First-principles data

At the DFT-r2SCAN level, NaSr3Mg8 [R3m] shows a plasma frequency of 3.92 eV, a rms Fermi velocity of 5.37 ×10⁵ m/s and a resistivity times mean free path of 19.3 ×10⁻¹⁶ Ω m².
At the DFT-r2SCAN level, Hf2Al3 [Fdd2, no. 43] shows a resistivity times mean free path along worst axis of 25.7 ×10⁻¹⁶ Ω m².
At the DFT-r2SCAN level, EuZnSn [Pnma, no. 62] shows an electrons per atom (filled shells, Eu 5d) of 1.8, a band centre from the Fermi level (filled shells, Eu 5d) of -3.04 eV, an electrons per atom (filled shells, Eu 4f) of 6.9, a band centre from the Fermi level (filled shells, Eu 4f) of -0.40 eV, an electrons per atom (filled shells, Zn 3d) of 10 and a band centre from the Fermi level (filled shells, Zn 3d) of -7.75 eV.
At the DFT-r2SCAN level, MgInSn4 [P21/c] shows a resistivity times mean free path along worst axis of 16.0 ×10⁻¹⁶ Ω m².